With r²SCAN, we obtain for ZrCoSi in Cmcm a calculated band gap of 0.0 eV.